PBEsol gives tetragonal ordered Zr2Si0.5Sn0.5 [I422] an E_f of -0.64 eV atom⁻¹.
HSE06 gives B19 TiPd [Pmma] an E_f of -0.60 eV atom⁻¹.
SevenNet-l3i5 (machine-learned potential) gives tetragonal Cs2ZnF5 [P4/mmm] an E_f of -2.33 eV atom⁻¹.
optB88-vdW predicts that Ba3MgO [Pm-3m] has an E_f of -1.18 eV atom⁻¹.
PBEsol predicts that CdInAlO4 [Imma] has an E_f of -1.97 eV atom⁻¹.
PBEsol gives tetragonal AlLaZnIn2 [I4mm] an E_f of -0.39 eV atom⁻¹.
HSE06 predicts that tetragonal La2Co2AlSi [P4mm] has an E_f of -0.41 eV atom⁻¹.
PBEsol predicts that trigonal Zr4CSb2P [P-3m1] has an E_f of -1.00 eV atom⁻¹.
r²SCAN gives orthorhombic Au3NbSe2Te2 [Cmm2] an E_f of -0.36 eV atom⁻¹.
PBEsol predicts that trigonal MgZn5Se4Te2 [P31m] has an E_f of -0.65 eV atom⁻¹.
PET-OMAD-S (machine-learned potential) predicts that rhombohedral LaPd2Ga [R-3m] has an E_f of -0.81 eV atom⁻¹.
LDA gives orthorhombic SrMnRhAs2 [F222] (remark: doubtful: it includes the strain energy of another functional's geometry) an E_f of -0.68 eV atom⁻¹.